Calculated properties

| Compound | System | Functional | Remark | Result |
|---|---|---|---|---|
| gas-phase dissociative ionization e⁻ + GeCl(NMe2) → GeCl⁺ + NMe2 + 2 e⁻ | - | CCSD(T)//ωB97X-D3(BJ) | not checked against measurements | thermochemical reaction threshold ΔE(0 K) 10.80 eV |
| SiH4(ads) on a-HfO2, OH site density 6.7 /nm² | molecularly adsorbed at 0.84 per nm² | r2SCAN+rVV10 | not checked against measurements; one small patch, and a learned potential made the glass | energy of adsorption, negative when adsorption is favorable -0.40 eV |
| diamond cubic silicon | carbon–carbon complex (C_i–C_i), charge -1, C2h symmetry, local vibrational mode: the 3rd highest of 5 | r2SCAN | - | ¹²C→¹³C isotope shift of the harmonic frequency with both defect C atoms substituted -21.6 cm-1; ²⁸Si→³⁰Si isotope shift of the harmonic frequency for one Si atom 1.79 Å from the defect's C -4.7 cm-1 |
| reaction RuO(EtCp)* → Ru(EtCp)* + O* on Ru(0001) | - | harmonic transition-state theory on optB88-vdW//rev-vdW-DF2 | the same calculation in rev-vdW-DF2 missed its lab check on barriers | log10 k_fwd (s⁻¹) at 200 °C 11.0; log10 k_fwd (s⁻¹) at 300 °C 11.3; log10 k_fwd (s⁻¹) at 400 °C 11.5; lg(k_rev/s⁻¹) at 300 °C, site-normalised, unit coverages 5.7 |
| SiF(CH3)3* → Si(CH3)3* + F* on Mo(110) | - | optB88-vdW//rev-vdW-DF2 | the same calculation in rev-vdW-DF2 missed its lab check | forward activation barrier from the adsorbed reactant 0.75 eV; transition-state energy referenced to the vapor-phase reactant 0.11 eV |
| the gas-phase dissociation InCl2(PH3) → InCl2 + PH3 | - | ωB97M-V//ωB97X-D3(BJ) | not checked against measurements | energy required to break the bond at T = 0 K 0.43 eV |
| Al/Rh(211) adlayer system with atomic Al | in-plane cell area 1.07 nm² | rev-vdW-DF2 | not checked against measurements; lies above a mixture of thinner and denser layers in rev-vdW-DF2 | average formation energy per adsorbed species at 9.4 per square nanometre, referred to solid aluminum -1.74 eV; average formation energy per adsorbed species at 12.2 per square nanometre, referred to solid aluminum -1.53 eV; average formation energy per adsorbed species at 13.1 per square nanometre, referred to solid aluminum -1.42 eV |
| two H trapped at one O vacancy in amorphous In–Ga–Zn–O with an In:Ga:Zn cation ratio of 4:2:3 | - | r2SCAN | a learned potential made the glass; not checked against measurements; the RPA puts such levels lower in energy | standard deviation of the (+2/0) charge transition level over sites 0.11 eV; site-to-site standard deviation of the +2/0 thermodynamic transition level, allowing any energy-lowering hop in each charge state 0.20 eV |
| amorphous Al2O3 with 7.2 OH per nm² | reaction CoCp(CO)2 → Co(CO)2* + C5H5* (CoCp(CO)2 = dicarbonyl(cyclopentadienyl)cobalt), 1.11 nm² cell, gas at 10 Pa | transition-state theory on ωB97M-V//r2SCAN+rVV10 | r2SCAN+rVV10 missed its lab check on sticking probabilities; a higher saddle may lie on the way; includes a surface proton's move; one patch of a glass that a learned potential made; other bonds change too; the saddle covers only part of the step; the slab has a lower form; with estimated vibrations | log10 of the first-order rate constant for reaction of the adsorbed species, in s⁻¹, at 250 °C -6.2 |
| clean (111) surface of copper | reaction C2H3O2* → CH3* + CO2 at a full inhibitor layer of acetic acid (bound by AcOH → C2H3O2* + ½ H2; 6.7 per nm²), A = 1.48 nm² per cell | RPBE//r2SCAN+rVV10 | r2SCAN+rVV10 missed its lab check on layers' densities and losses; the gaseous product is hardly bound there | heat of reaction at the DFT energy level (ΔE), to adsorbed products 2.10 eV |
| CaTiO3 (perovskite, 8 f.u. cell, 2 Zr in place of Ti) | single quasirandom atomic arrangement, relaxed to σ_ij = 0 | r2SCAN+rVV10 | not checked against measurements | energy with respect to 0.75 CaTiO3 + 0.25 CaZrO3 in their perovskite phases 68.5 meV per formula unit |
| clean (110) surface of tungsten | H2O adsorbed on a full inhibitor layer of hexanethiol (bound by HexSH → C6H13S* + ½ H2; 6.1 per nm²), A = 1.48 nm² per cell | r2SCAN+rVV10 | includes a rearrangement of the surface; the reference surface relaxed to a lower form | adsorption-induced change in cell dipole moment, positive with the positive end outward -0.13 e Å; work function change upon adsorption 0.15 eV; vibrational zero-point term in the adsorption energy 0.09 eV; harmonic entropy change of adsorption, ΔS_ads(250 °C, 1 bar) -146 J/(mol K) |
| silica | oxygen recoil atom, alpha-quartz lattice, 180-atom simulation box at 0 K, single 22.6 eV recoil event along [-0.02 0.02 0.01 -1] from a site 2-fold coordinated by Si, 43° off head-on with a bonded neighbor, Si atom 1.2 Å along and 1.1 Å off the launch line | r2SCAN molecular dynamics | - | number of surviving O vacancies 1; number of surviving Si vacancies 0.00; final count of defect atoms (interstitials + shifted atoms + antisites) 3; number of replacement atoms (excluding antisites) 0.00; final distance of the primary recoil atom from its original lattice site 4.0 Å |
| cubic zinc telluride | carbon interstitial | r2SCAN+rVV10 with HSE06 band edges | a lower state may be missing | maximum stable charge state 1 e; minimum stable charge q_min -2 e |
| polar orthorhombic (Pca21) Hf0.5Zr0.5O2 with Ge on 6.25% of the cation sites | (001) film at -3% biaxial strain, one quasi-random Hf15Zr15Ge2O64 cell, single domain, axis 1 the long one and 3 along the polarization as counted from fluorite | PBEsol | not checked against measurements | elastic stiffness coefficient c11 (Voigt notation) 443 GPa; elastic stiffness coefficient c22 (Voigt notation) 369 GPa; elastic stiffness coefficient c33 (Voigt notation) 378 GPa; elastic stiffness coefficient c23 (Voigt notation) 154 GPa; elastic stiffness coefficient c13 (Voigt notation) 136 GPa; elastic stiffness coefficient c12 (Voigt notation) 204 GPa |
| Ba-doped tetragonal (P42/nmc) HfO2 with Ba on 3.12% of cation sites and compensating vacancies on 1.56% of O sites | epitaxially strained to the (111) plane of the polar phase at -1% biaxial strain, in its own lowest-energy orientation, single Hf31BaO63 SQS | PBEsol | the same calculation in r2SCAN+rVV10 missed its lab check; the tetragonal cell is distorted, and is tetragonal only on average | tr(ε^S)/3 (static, relative) 31.7; out-of-plane static permittivity at fixed strain, fourfold axis about 55° from the film normal 36.4; smallest principal static relative permittivity, strain-clamped 26.2; intermediate principal static dielectric constant at constant strain 31.6; largest principal static dielectric constant at fixed strain 37.4 |
| one Ag atom on free-standing monolayer 1H-MoSe2 with one Mo vacancy | where it lands, in a periodic sheet of 80 atoms | HSE06+rVV10 on r2SCAN+rVV10 geometries | - | highest occupied level relative to vacuum on the atom side -5.46 eV; LUMO energy relative to the vacuum level on the atom's side -4.83 eV |
| N_O in amorphous Ga-Zn oxide (Ga:Zn = 2:1) | O site, d(O–Ga) = 1.85, 2.03 Å and d(O–Zn) = 2.12, 2.15 Å in the defect-free cell, E_F = E_CBM, chemical potentials from ½N2 and ½O2 | DD-PBE0 | a learned potential made the glass; not checked against measurements, and a related check on crystals missed; a single hole may be bound too weakly; one site in one model | E_form, charge state 0 4.72 eV |
| amorphous InGaZnO4 (cooled at 3 K/ps) | In atom (bonded to 6 O at 2.11 to 2.57 Å), defect-free, quenched sample 8 | r2SCAN | such values missed their lab check, which had only other elements; a learned potential made the glass | nuclear quadrupole interaction constant C_Q(¹¹⁵In) 202 MHz; asymmetry parameter η of the electric field gradient tensor 0.44 |
| Si3H8* + Cl* → SiH3SiH2SiH2* + HCl* on Ru/Si-terminated CsCl-type RuSi(110) | - | RPBE//rev-vdW-DF2 | an adsorbate has partly split | activation barrier with respect to the separately adsorbed reactants 1.16 eV |
| an isolated pair of neutral K and Fe atoms | lowest electronic state found, head-on collision, by centre-of-mass energy | scalar-relativistic ωB97M-V | not checked against measurements | classical turning point at 1 eV 2.066 Å; classical turning point at 3 eV 1.782 Å; classical turning point at 10 eV 1.455 Å; classical turning point at 30 eV 1.189 Å; classical turning point at 100 eV 0.908 Å; classical turning point at 300 eV 0.694 Å |
| gaseous WCl5(SMe)⁻ | doublet, anion of: pentachloro(methanethiolato)tungsten | ωB97X-D3(BJ) | - | shortest center-to-ligand W-Cl distance 2.330 Å; longest center-to-ligand W–Cl distance 2.384 Å; R_W–S 2.310 Å; min ∠Cl-W-Cl 88 °; largest angle subtended at W by two Cl atoms 179 °; Cl-W-S bond angle (min.) 89 ° |
| one Pd atom on free-standing monolayer graphene with three missing atoms forming a trivacancy | adatom at its binding site | r2SCAN+rVV10 | - | QTAIM charge of Pd 0.56 e; m_Hirshfeld(Pd) 0.00 μB; total spin magnetic moment 0 μB; d_min(Pd–C) 2.00 Å |
| saddle-point configuration for an inward N hop at the (Al,Sc)-terminated Al3Sc(111) surface | 1.1 nitrogen atoms nm⁻², on the path linking the energetically preferred surface and subsurface (to 2.15 Å depth) positions | rev-vdW-DF2 | - | maximum relaxation distance of any host atom 0.22 Å; elastic energy of the host crystal 0.31 eV |